DFT results

formula; symmetry; functional; remark; result
yttrium oxysulfate; I-42m, no. 121; DFT-HSE06; -; calculated least direct gap 7.21 eV
FePt7O16; P-1, no. 2; DFT-r2SCAN; the magnetic order is undecided; lead of parallel spins over the best other order -1 meV per magnetic atom
RbPbBiF6; P-6; DFT-r2SCAN; -; "density 7.27 g/cm³; energy above competing phases 12 meV/atom; cohesive energy 3.93 eV/atom"
MgGaCl3; R-3, no. 148; r²SCAN+rVV10; -; "density 2.61 g/cm³; energy above competing phases 106 meV/atom; cohesive energy 3.37 eV/atom"